HISS gives CaTiH4 (R-3m) (on the lattice of SrTiH4) an elastic modulus C33 of 128.9 GPa, an elastic modulus C44 of 55.64 GPa, a ν_VRH of 0.141, a longitudinal sound velocity vl (polycrystalline) of 6.966 km/s, a transverse elastic wave velocity in the polycrystal of 4.505 km/s and a Debye characteristic temperature from elastic data of 672.6 K.
r2SCAN predicts that Cu₂Ag₂O₃ (I4₁/amd) (6 GPa) (remark: doubtful) has a total magnetic moment per atom of 0.28 Bohr magnetons per atom.